Computed values

| Crystal | Space group | System | Method | Strain energy Es [meV atom⁻¹] | Average in-plane stress (tensile positive) [GPa] |
|---|---|---|---|---|---|
| TiCo2Al | P4/mmm, No. 123 | (110)-plane biaxial strain: +3%, cell clamped out of plane | EAM (force field) | 15.55 | 5.317 |